First-principles data

According to r2SCAN, tetragonal Ti5GeSb2 in I4/mcm has a bulk modulus of 130 GPa. At the r2SCAN level, trigonal ScNi2In2 in P-3m1 shows a bulk modulus of 108 GPa. According to r2SCAN, Ba2(BO3)Br in P-3m1 has a bulk modulus of 48 GPa. According to r2SCAN, orthorhombic Ca3Au7Sn2Ge2 in Imm2 has a bulk modulus of 82 GPa. According to r2SCAN+rVV10, triclinic CaAg2F6 in P-1 has a bulk modulus of 71 GPa. According to r2SCAN+rVV10, orthorhombic Ca2GeSe4 in Ama2 has a bulk modulus of 37 GPa. At the r2SCAN level, hexagonal LuCuO2 in P6_3/mmc shows a bulk modulus of 136 GPa. According to r2SCAN, elpasolite Cs2KYF6 has a bulk modulus of 34 GPa. According to r2SCAN, tetragonal TiAu4Zn5 in P4/mmm has a bulk modulus of 131 GPa. According to r2SCAN, rhombohedral BaPdCuGa in R3m has a bulk modulus of 58 GPa. At the r2SCAN level, orthorhombic LiMo2O5(AsO4) in Pmmn shows a bulk modulus of 58 GPa. At the r2SCAN level, rhombohedral MoB3 in R-3m shows a bulk modulus of 280 GPa.